When P incorporated on the Al sublattice in wurtzite AlN (charge -1, spin 1/2, about Cs symmetry, nucleus: Al with 4 N at 1.87 to 1.90 Å, 6.63 Å from the atom with the most spin, mean of 2 alike) is calculated with HSE06 (remark: this charge is never the stable one; rough, as it's sensitive to the k-mesh; the isotropic part lacks core polarization), the a_iso(²⁷Al) is 6.60 MHz and the ²⁷Al anisotropic hyperfine constant b (A∥ = a + 2b) is 0.22 MHz.
When the dissociative step Si2H6* → 2 SiH3* on the Si-terminated TaSi2(10-12) slab precovered to 7.9 Br nm⁻² (1.53 nm² cell) is calculated with rev-vdW-DF2 (remark: not checked against measurements; the surface itself rearranges; it may split as it lands; an adsorbed state may be short-lived; the layer has a lower arrangement that the search missed; may include a further rebuilding of the surface), the energy change of the surface reaction, each species adsorbed on its own is 1.38 eV.
When the reaction MoCp(CO)2(NO)* → Mo(CO)2(NO)* + (Cp)* on Mo(321) precovered with 10.8 NH per nm² (1.67 nm² cell) is calculated with r2SCAN+rVV10//rev-vdW-DF2 (remark: the same calculation in rev-vdW-DF2 missed its lab check on clean surfaces' barriers; the surface itself rearranges; an adsorbed state may be short-lived; it may split as it lands; the barrier may be far too high, as the path may not begin at the reactant's lowest pose; only an estimate, as no saddle converged), the intrinsic activation energy of the surface step, from the adsorbed reactant is 1.81 eV.
When a surface Sn atom (bonded to 5 O, and to O of the adsorbate; 1.9 Å below the adsorbate-free surface's top heavy atom) beside the adsorbed product of the step OH* + AcOH → OAc* + H2O on rutile SnO2(110) hydroxylated to 4.7 terminal OH and 4.7 bridging OH per nm² (coverage 0.78 per nm²) is calculated with HSE06 ΔSCF on r2SCAN+rVV10 geometries (remark: its lab check passed, but had no case like this; its calibration, in a metal, may not carry over; the product may have lower forms), the Sn 3d5/2 core-level binding energy (CLBE, from the surface's pre-adsorption vacuum level, aligned to one measured peak) is 492.52 eV.
When Rh(hfac)(CO)2 adsorbed on Rh(211) precovered with 1.1 hfac per nm² (1.78 nm² cell, hfac: hexafluoroacetylacetonate) is calculated with r2SCAN+rVV10//rev-vdW-DF2 (remark: the same calculation in rev-vdW-DF2 missed its lab check on clean surfaces; the slab's lower magnetic state isn't used), the binding energy to the surface (negative if bound) is -4.33 eV.
When an ordered monolayer of the sulfonic acid C18H38O3S (R-SO3H → RSO3* + H*, R = octadecyl, H* on a surface anion) on bare monoclinic ZrO2(001) (2.48 molecules per nm², 2 per cell) is calculated with BEEF-vdW on rev-vdW-DF2 geometries (remark: not checked against measurements; the surface may rebuild to a lower form; includes a rearrangement of the surface), the energy of reaction per attached molecule starting from the unfunctionalised substrate and the gas (negative if downhill) is -3.41 eV.
When a native O interstitial neighboring a native O interstitial in ZrHfO4 [Pc] (polar orthorhombic phase, Hf and Zr in alternate (001) planes, charge +2, at a 3-fold site of O, C1 symmetry, local vibrational mode: the 2nd highest of 3, mainly a stretch of O-O) is calculated with r2SCAN (remark: its lab check passed, but had no case like this; the structure may be metastable in r2SCAN), the harmonic wave-number shift on replacing ¹⁶O by ¹⁸O at a nearby O and at the O with the shortest nearest-neighbour distance of the defect's 3 is -25.6 cm-1 and the isotopic shift in harmonic frequency on substituting ¹⁸O for ¹⁶O at a site 1.46 Å from the defect's O is -24.6 cm-1.
We ran B2GP-PLYP-D3(BJ)//ωB97X-D3(BJ) on the gas-phase dissociative ionization e⁻ + SnMe3(NiPr2) → SnMe3⁺ + NiPr2 + 2 e⁻ (remark: not checked against measurements) and found that its thermochemical reaction threshold ΔE(0 K) is 9.01 eV.
When the reactant complex (RC) for the ligand-exchange reaction SiH3OCH3 + BH3 → SiH4 + BH2OCH3 in the gas phase (singlet) is calculated with PW6B95-D3(BJ)//ωB97X-D3(BJ) (remark: not checked against measurements), the ΔH_298 with respect to the isolated reactants is -72.7 kJ mol⁻¹.
We ran r2SCAN on Ga on Si's site in TiSi [Pnma] (remark: not checked against measurements) and found that its defect formation energy of dissolved Ga, chemical potentials fixed by bulk Ga and bulk Si is 0.53 eV.
When the reaction WOF4(g) + 3/2 N2H4(g) → W(s) + 3/2 N2(g) + H2O(g) + 4 HF(g) is calculated with rev-vdW-DF2 (remark: this method missed its lab check, putting depositions too far uphill), the electronic energy of reaction is 1.76 eV, the Gibbs free energy of reaction at 200 °C and 1 bar partial pressure of each gas is -1.16 eV, the Gibbs free energy of reaction at 300 °C and 1 bar partial pressure of each gas is -1.70 eV and the Gibbs free energy of reaction at 400 °C and 1 bar partial pressure of each gas is -2.26 eV.
We ran LAK on r2SCAN geometries on an In atom (bonded to 6 O; 3.92 Å from the defect) at interstitial H (charge -1; as H on metal; nearest metals Zn at 1.9 Å, Ga at 2.0 Å, In at 2.1 Å, In at 3.1 Å and In at 3.1 Å) in amorphous In-Ga-Zn oxide (In:Ga:Zn = 10:1:1) (remark: such values missed their lab check, which had only other elements; a learned potential made the glass; usually not the lowest form at this charge) and found that its ¹¹⁵In quadrupole coupling C_Q (eQV_zz/h) is -149 MHz.
We ran PBEsol on Hf0.5Zr0.5O2:Zn (Pca2₁, 3.12% cation-site substitution, 1.56% of O sites vacant for charge balance) (clamped to the polar phase's (111) plane at 0% biaxial strain, in its own lowest orientation, one quasi-random Zr16Hf15ZnO63 cell) (remark: not checked against measurements) and found that its smallest pseudocubic lattice constant is 5.038 Å, its middle pseudocubic lattice parameter is 5.066 Å and its longest pseudocubic axis is 5.241 Å.
We ran a mean-field microkinetic model on RPBE//rev-vdW-DF2 (worse than guessing on published processes) on thermal ALD of CoSi on Co/Si-terminated CoSi(100) from Co(iPr-amd)2, then SiH2I2 (doses: 10 Pa for 2 s then 100 Pa for 10 s, with 5 s purges, iPr-amd: N,N'-diisopropylacetamidinate) (remark: this model missed its lab check; growth from the precursor alone may be false; the precursor already loosens a ligand as it lands; the model has no sink for the precursor's carbon, so any that stays limits growth; some by-products' volatility is assumed; the precursor may be bound too weakly, as this method favours another spin; no growth of CoSi; that may be false, as this functional puts deposition too far uphill) and found that its net growth per cycle of cobalt at a deposition temperature of 100 °C is 0.00 atoms/nm², its net growth per cycle of silicon at a deposition temperature of 100 °C is 0.00 atoms/nm², its net growth per cycle of cobalt at a deposition temperature of 200 °C is 0.00 atoms/nm², its net growth per cycle of silicon at a deposition temperature of 200 °C is 0.00 atoms/nm², its net growth per cycle of cobalt at a deposition temperature of 300 °C is 0.00 atoms/nm² and its net growth per cycle of silicon at a deposition temperature of 300 °C is 0.00 atoms/nm².
When the aqueous cleavage of the Si-O bond of Si(OH)3-OSiH3 (a cluster model of SiO2) by acid hydrolysis with H3O⁺ (4 further explicit waters, etchant at 1 mol/L, an alternative to the lowest path found, associative path) is calculated with LC-ωPBE-D3(BJ)/SMD//B3LYP-D4 (remark: this method missed its lab check; probably too high, as the hydronium must stay beside the bond), the free energy of activation ΔG_act (25 °C, max. rise from reactants or any prior minimum) is 93.5 kJ mol⁻¹.
When an ordered monolayer of the phosphonic acid C18H39O3P (R-PO(OH)2 → RPO3H* + ½ H2, R = octadecyl) on bare Co(0001) substrate (4.76 molecules per nm², 1 per cell) is calculated with rev-vdW-DF2 (remark: not checked against measurements; uncertain by about 0.2 μB), the change in slab spin moment due to the molecular overlayer (ferromagnetic state) is 0.0 μB per molecule.
When the reaction Ti(CH3)Cl3* → Ti(CH2)Cl3* + H* on Al-terminated γ-TiAl(110) precovered with 3.7 CH3CH(CH2)CH3 per nm² (1.37 nm² cell) is calculated with harmonic transition-state theory on RPBE//rev-vdW-DF2 (remark: the layer rearranges into a higher form than its reference, and a lower one may exist; the barrier may be too high, as the path starts above the reactants' lowest state; the surface itself rearranges; may include a further rebuilding of the surface; may be too fast, as any rise to the separated fragments isn't counted; the reactant is unbound in this method, so this means little), the log10 of the rate constant of the forward reaction in s⁻¹ at 200 °C is 9.7, the log10 of the rate constant of the forward reaction in s⁻¹ at 300 °C is 10.3 and the log10 of the rate constant of the forward reaction in s⁻¹ at 400 °C is 10.8.
When the transition state of the gas-phase protolysis SiH3N(CH3)2 + HN(CH3)2 → SiH2(N(CH3)2)2 + H2 (singlet path) is calculated with ωB97X-D3(BJ), the breaking Si–H bond length is 1.96 Å, the Mayer bond order (MBO) of the Si–H bond being broken is 0.42, the breaking H–N bond length is 1.23 Å, the Mayer bond order (MBO) of the H–N bond being broken is 0.43, the r_Si–N (forming bond) is 1.87 Å and the Mayer bond order (MBO) of the Si–N bond being formed is 0.69.
We ran RPBE//rev-vdW-DF2 on the reaction Ru(Me-amd)2(CO)2* → Ru(CH3NC(CH3)NCH2)(Me-amd)(CO)2* + H* on Ru(0001) (Me-amd: N,N'-dimethylacetamidinate) (remark: this method puts whole depositions too far uphill) and found that its energy change of the surface reaction, each species adsorbed on its own is -0.42 eV.
We ran binary-encounter-Bethe (BEB) theory on G0W0 levels//ωB97X-D3(BJ) on gaseous SnI3 (name: tin triiodide) (remark: not checked against measurements) and found that its total EI cross section (70 eV) is 20.5 Å², its total EI cross section (100 eV) is 18.4 Å², its total EI cross section (200 eV) is 13.1 Å², its total EI cross section (500 eV) is 7.05 Å² and its total EI cross section (1000 eV) is 4.12 Å².
We ran ωB97M-V//r2SCAN+rVV10 on the ligand transfer F* + AlCl(CH3)2 → Cl* + AlF(CH3)2, which hands Cl to a top Al atom (originally bonded to 5 F; already with 1 Cl in place of as many F) on five-coordinate site of α-AlF3(01-12) (1.92 nm² cell) (remark: r2SCAN+rVV10 missed its lab check on barriers; a lower path may exist; other bonds change too; the products lie above the transition state; the saddle covers only part of the step; the saddle may be that of another motion) and found that its forward activation energy, relative to the initial state (IS) is 0.05 eV and its transition state energy with respect to the separated reactants is -1.28 eV.
We ran HSE06 on P incorporated on the N sublattice neighboring F at an interstitial site in hexagonal GaN (net spin 0 μB at charge +3 and 1 μB at charge +2, in a metastable form at charge +2) (remark: it has rearranged away from the named sites; one charge is never the lowest (negative U); from an extrapolated curve; such values missed their lab check) and found that its relaxation energy in charge state +2, from the equilibrium geometry of charge state +3 is 0.88 eV and its Huang–Rhys factor in charge state +2, starting from the geometry of charge state +3 is 32.
We ran r2SCAN on ordered Bi-for-As substitution (1 per 8 As sites) in GaAs [F-43m] (neutral Ga8As7Bi cell of symmetry F-43m) and found that its average lattice constant a (per host unit cell) is 5.756 Å.
We ran harmonic transition-state theory on optB88-vdW//rev-vdW-DF2 on the AlH(CH3)2I* + Cu* → AlH(CH3)I* + Cu(CH3)* step on Al/Cu-terminated θ-phase CuAl2(101) (remark: the same calculation in rev-vdW-DF2 missed its lab check on barriers; the barrier may be far too high, as the path may not begin at the reactant's lowest pose; only an estimate, as no saddle converged; further bonds break past the saddle) and found that its log10(k_rev/s⁻¹) at 300 °C, per site at unit coverages is 6.0.
We ran HSE06 ΔSCF on r2SCAN+rVV10 geometries on a Cl atom (bonded to Si of the surface) of the adsorbed product of the step SiCl3* → SiCl2* + Cl* (earlier: Si2Cl6 dissociates at its bond to SiCl3; SiCl3 = trichlorosilyl) on bare Si(100) slab with p(2×2) dimer buckling (coverage 0.85 per nm²) (remark: its lab check passed, but had no case like this; the product may have lower forms) and found that its Cl 2p3/2 core-level binding energy (CLBE, from the surface's pre-adsorption vacuum level, aligned to one measured peak) is 203.93 eV.
When F at an interstitial site in Zr [P6_3/mmc] (most stable site, F next to 6 Zr) is calculated with r2SCAN (remark: rough, from a coarse k-mesh), the relaxation volume is 4.7 Å^3.
When adsorbed TiF4 on the Si-terminated (111) surface of C54-phase TiSi2 at a N(CH3)2 precoverage of 3.7 nm⁻² (1.36 nm² cell) is calculated with RPBE//rev-vdW-DF2 (remark: the same calculation in rev-vdW-DF2 missed its lab check on clean surfaces), the binding energy to the surface (negative if bound) is 0.02 eV and the change in adsorbate binding energy from the clean surface (positive = weakened, negative = strengthened) is -0.07 eV.
We ran PBEsol on randomly distributed substitutional Al on Si sites in NiSi2 [Fm-3m] (5.8 per 100 lattice sites, or 9% of the Si sites) and found that its typical nearest-neighbor distance d(Al–Al) is 3.81 Å, its typical nearest-neighbor distance from Al to Ni is 2.38 Å, its typical nearest-neighbor distance from Al to Si is 2.67 Å, its typical nearest-neighbor distance d(Ni–Ni) is 3.75 Å, its typical nearest-neighbor distance from Ni to Si is 2.31 Å and its typical nearest-neighbor distance d(Si–Si) is 2.68 Å.
When Ge incorporated on the Zn sublattice in ZnMgO2 [Pmc2_1] (an ordered alloy) is calculated with r2SCAN (remark: this charge state isn't settled), the germanium Bader net charge at a total defect charge of +2 is 2.44 e and the germanium Bader net charge at a total defect charge of 0 is 1.28 e.
We ran HSE06 ΔSCF on r2SCAN+rVV10 geometries on a Cl atom (bonded to Al, and to Hf of the surface) of intact adsorbed AlMeCl2 on hydroxylated m-HfO2(-111) with terminal and bridging OH coverages of 2.3 and 2.3 nm⁻² (coverage 0.76 per nm²) (remark: its lab check passed, but had no case like this; a bond of the surface opens) and found that its Cl 2p3/2 core-level binding energy (CLBE, from the surface's pre-adsorption vacuum level, aligned to one measured peak) is 203.74 eV.
We ran r2SCAN on r2SCAN+rVV10 geometries on a C atom (in C3H7O; bonded to H, O and 2 C) of reacted iPrOH (split into C3H7O (on Ti) and H (on Ti)) on bare Ti(0001) (coverage 0.84 per nm²) (remark: other products may be lower) and found that its Bader charge on C in the ground state is 0.41 e, its net Bader charge of the core-ionized carbon atom, core-hole charge included is -0.64 e and its core-hole-induced increase in the adsorbate's Bader electron count (overestimates CT) is 0.45.
We ran ωB97M-V/SMD//B3LYP-D4 on the aqueous cleavage of the Zn-O bond of Zn(OH)(H2O)2-OZn(OH)(H2O)2 (a cluster model of an oxide of In, Ga, Zn or Sn, such as IGZO or ITO) by two HF (3 further explicit waters, etchant at 1 mol/L, its parts already together, an alternative to the lowest path found, a path on which the metal first binds the new group) (remark: this method missed its lab check; the metal has fewer neighbors than in many solids, so may react far more easily than its film; the metal may hold too few waters; ωB97M-V's barriers on metals are below measured ones; forms with a further bridge, which can be much lower, were left out) and found that its free energy of activation ΔG_act (25 °C, max. rise from reactants or any prior minimum) is 45.1 kJ mol⁻¹.